Calculated properties

Compound	Space group	System	Theory	Remark	E_surf [J m-2]
CsAgGe2Cl6(110) slab	Pa-3	-	r2SCAN meta-GGA	-	0.10
MgSb2	I4122	(211) surface	r²SCAN+rVV10	may be polar	0.61
ZnBr2	Ibam	(130) surface	r²SCAN+rVV10	-	0.11
BiSbAsTe3SI(0001) slab	R3m	-	r²SCAN+rVV10	-	0.14
pyrite-type cadmium peroxide(100) slab	-	-	r2SCAN meta-GGA	-	0.69
half-Heusler lithium zinc phosphide(111) slab	-	-	r2SCAN meta-GGA	may be polar	0.72
Mg4P6ON12	I-43m	(111) surface	r2SCAN meta-GGA	may be polar	2.37
KYHf3CN4(10-16) slab	P63mc	-	r2SCAN meta-GGA	may be polar	2.09